DFT results

## (061)-oriented V2RuB2 surface (#65)
DFT (r2SCAN) results
vacuum work function: 4.35 eV

## BaRh5P3 (Cmcm), (010) surface
DFT (r2SCAN) results
vacuum work function: 4.32 eV

## (101)-oriented FeCo5Ga2 surface (#139)
DFT (r2SCAN) results
vacuum work function: 4.27 eV

## (110)-oriented Fe3Co4 surface (#139)
DFT (r2SCAN) results
vacuum work function: 4.92 eV

## MnBe3 (P4/mmm), (112) surface
DFT (r2SCAN) results
vacuum work function: 4.61 eV

## (112)-oriented MnGa3 surface (#136)
DFT (r2SCAN) results
vacuum work function: 4.30 eV

## Ti2PdCu2 (P4/nmm), (110) surface
DFT (r2SCAN) results
vacuum work function: 4.52 eV

## NbAu (P4/nmm), (001) surface
DFT (r2SCAN) results
vacuum work function: 4.80 eV